First-principles data

## In2S2Se (C2/c), (001) surface plane, d_slab = 14.9 Å
TM results
remark: doubtful: it includes the strain energy of another functional's geometry
specific surface energy: 0.2 J m⁻²

## Ga2PSb (C2/m)
GGA-PBEsol results
shortest interatomic distance: 2.523 Å

## Pd3AuZn (C2/c), (001) surface plane, d_slab = 9.0 Å
r²SCAN results
work function Φ: 5.1 eV

## Hf2PtS2Se4 (Cm)
rev-vdW-DF2 results
cell volume per atom: 23 Å3/atom